DFT results

| Crystal | Space group | Case | Functional | Result |
|---|---|---|---|---|
| CdSb2O6 | P-31m | - | r²SCAN | formation energy -1.5 eV/atom |
| Cd1 Mg2 Se3 | Cc, No. 9 | - | HSE | calculated band gap 2.9 eV |
| Ge1 Sc2 Te4 | C2/m, No. 12 | - | r2SCAN+rVV10 | formation energy -1.0 eV/atom |
| Ca1 Ni1 O8 Pd3 | R-3m, No. 166 | - | r²SCAN | volume 13 Å³/atom |
| Ti3Ni4Al2 | P-3m1 | - | r²SCAN | net magnetic moment 0.0 μB/atom |
| ordered W0.5Mo0.5 | Cmmm, No. 65 | (111) surface | r²SCAN | work function 4.7 eV |
| Al1 Mn1 Zr1 | Amm2, No. 38 | - | r²SCAN | bulk modulus 98 GPa |
| NaSr8Mn15Sb16 | Cm | - | r2SCAN+rVV10 | shear modulus 24 GPa; Young's modulus 61 GPa |
| Al5 Ni2 Ta1 | I4/mmm, No. 139 | - | r²SCAN | net magnetic moment 0.0 μB/atom |
| C32 Hf16 Mo16 N1 | R3m, No. 160 | spin polarisation off | r²SCAN | calculated band gap 0.0 eV |
| Al3 B6 Ni20 | Fm-3m, No. 225 | - | r²SCAN | formation energy -0.4 eV/atom |
| Gd1 Te3 | Cmcm, No. 63 | - | r²SCAN | net magnetic moment 0.0 μB/atom |